Computed values

PBEsol gives Ba2CoWO6 (Fm-3m, No. 225) (+0.75% equibiaxial strain in (001)) a density of 7.847 g/cm³, a mean distance to the nearest neighbour of 2.128 Å, a shortest distance from Ba to its first shell of neighbours of 2.835 Å, a longest distance from Ba to its first shell of neighbours of 2.858 Å and a strain normal to the (001) plane of -0.876 %. PBEsol predicts that a sheet of GaSe has an ionization potential of 5.86 eV. MACE-MPA-0 (machine-learned potential) predicts that a sheet of ordered W0.5Mo0.5O3 (uniaxially strained by +1.5% along a shortest lattice vector) has an energy relative to the unstrained cell of 2.064 meV/atom and a uniaxial stress, positive in tension of 2.449 N/m. revTPSS predicts that Li4Ag2ZnSi (R3m, No. 160) has a density of states within about 0.2 eV of the Fermi level of 0.255 states/eV per atom. PBE predicts that Ba2CuS3 (P-6) (at 1.5 GPa) (remark: doubtful: the average over energy may be far from the value at the Fermi level itself, and can even change the other way) has a density of states within about 0.2 eV of the Fermi level of 0.662 states/eV per atom and a spin polarisation near the Fermi level of -36.38 %. optB86b-vdW gives HfZr4NbN6 (Cm, No. 8) (+3% equibiaxial strain in (001)) a density of states within about 0.4 eV of the Fermi level of 0.374 states/eV per atom. SevenNet-l3i5 (machine-learned potential) predicts that ordered In0.5Ga0.5N (P-4m2, No. 115) has a volume of 13.8 Å³ per atom. PBEsol predicts that Ir2RuPtSi8 (Pmm2) has a density of states within about 0.4 eV of the Fermi level of 0.380 states/eV per atom. LDA predicts that Pb2ZrSnO6 (R3m, No. 160) ((0001) in-plane biaxial strain of +1.6%, no out-of-plane cell relaxation) (remark: doubtful) has an energy relative to the unstrained cell of 7.081 meV/atom. r2SCAN gives Ba3Cr2O8 (R-3m, No. 166) a computed band gap of 0.00 eV. PBEsol predicts that Hf2TiNiSi8 (Pm, No. 6) (+3% equibiaxial strain in (001)) has a volume of 15.3 Å³ per atom. PET-OMat-S (machine-learned potential) predicts that Pd2Ge (Pnma, No. 62) has a volume of 15.5 Å³ per atom.